Calculated properties

crystal, space group, method, result
YMg2Au8, C2/m, DFT (r2SCAN), average Bader charge of Y 1.84 e; average Bader charge of Mg 1.64 e; average Bader charge of Au -0.64 e
Fe2MnAl, I4mm, DFT (r2SCAN), average Bader charge of Fe -0.48 e; average Bader charge of Mn -0.15 e; average Bader charge of Al 1.10 e